{"compound": "CsPbInCl6", "space_group": "P312", "system": "ε_biax = +1.5% in the (0001) plane", "method": "MACE-MPA-0 (machine-learned potential)", "strain energy per atom [meV per atom]": 1.522, "half-trace of the in-plane stress tensor (compression negative) [GPa]": 0.409}
{"compound": "TaNbW6", "space_group": "Amm2", "method": "PET-OMAD-S (machine-learned potential)", "volume per atom [Å³ per atom]": 16}
{"compound": "MnNi15", "space_group": "Pm-3m", "system": "with the lattice vectors of MnFe15", "method": "vdW-DF2", "net magnetic moment μ [μB/atom]": 0.7}
{"compound": "FeCoIn", "space_group": "I4mm", "method": "GGA-PBEsol", "volume per atom [Å³ per atom]": 14}
{"compound": "CuAl2-type dimolybdenum boride", "method": "GGA-PBEsol", "electronic DOS in a window of about ±0.2 eV centered on the Fermi energy [states/eV per atom]": 0.691}
{"compound": "W2IrCo2Si4", "space_group": "P3m1", "method": "r²SCAN", "formation energy [eV/atom]": -0.2}
{"compound": "NbNi3", "space_group": "Pmmn", "system": "+2.25% shear strain between [010] and [100]", "method": "r²SCAN", "mean NN distance [angstrom]": 2.503, "min. Ni–1NN distance [angstrom]": 2.492, "longest Ni–neighbour distance in the first coordination sphere [angstrom]": 2.688}
{"compound": "Pb2HgO2Cl2", "space_group": "C2/m", "system": "ε_biax = +2.4% in the (010) plane", "method": "r2SCAN+rVV10", "unit cell dimension a [angstrom]": 12.08, "lattice parameter b [angstrom]": 3.827, "ρ [g/cm3]": 7.683, "mean NN distance [angstrom]": 2.428, "εzz (z normal to the (010) plane) [%]": -2.167}
{"compound": "AgCuZnGeTe4", "space_group": "I-4", "method": "GGA-PBEsol", "electronic DOS in a window of about ±0.2 eV centered on the Fermi energy [states/eV per atom]": 0.117}
{"compound": "CeCuPO", "space_group": "R-3m", "method": "MACE-MPA-0 (machine-learned potential)", "bulk modulus B [GPa]": 117}
{"compound": "Ag2MgGeSe3Te", "space_group": "Cm", "method": "HSEsol", "calculated band gap [eV]": 0.8}
{"compound": "TiZrSe2Te2", "space_group": "C2/m", "system": "with the lattice vectors of HfZrSe2Te2", "method": "rVV10", "mean NN distance [angstrom]": 2.720, "⟨dNN⟩ (Ti site, 6-fold coordination) [angstrom]": 2.773}